{"formula": "monoclinic Ga₂O₃", "case": "pair made of a Sn atom occupying a Ga lattice site and a Fe atom occupying a Ga lattice site (Sn_{Ga}–Fe_{Ga}), charge +1, spin 5/2, on the Ga site with 6 O at a mean 2.00 Å and the Ga site with 6 O at a mean 2.00 Å, about C1 symmetry, nucleus: Ga with 4 O at 1.83 to 1.86 Å, 3.26 Å from the atom with the most spin", "xc": "PBEsol on HSE06 geometries", "remark": "the isotropic part lacks core polarization", "isotropic hyperfine parameter a(⁶⁹Ga) [MHz]": 8.73, "axial hyperfine coupling constant b of ⁶⁹Ga (with A∥ = a + 2b) [MHz]": 0.98}
{"formula": "hexagonal GaN", "case": "pair made of F at an interstitial site and a Mg atom occupying a Ga lattice site (Fᵢ–Mg_{Ga}), charge -1, spin 1/2, about Cs symmetry, nucleus: Ga with 4 N at 1.95 to 1.96 Å, 1.95 Å from the atom with the most spin, mean of 2 alike", "xc": "DD-PBE0 on HSE06 geometries", "remark": "the isotropic part lacks core polarization", "isotropic hyperfine parameter a(⁶⁹Ga) [MHz]": -71.3, "axial hyperfine coupling constant b of ⁶⁹Ga (with A∥ = a + 2b) [MHz]": -1.69}